1. a-SiO₂ (4.1 OH/nm²), adsorbed product of the step O-H* + SiH3(NSi2H6) → O-SiH2(NSi2H6)* + H2, coverage 0.69 per nm²: r2SCAN on r2SCAN+rVV10 geometries (remark: one small patch, and a learned potential made the glass; the surface is metastable, as it has a lower form; the product may have lower forms) vacuum-level shift upon adsorption (vs. the adsorbate-free surface) -0.13 eV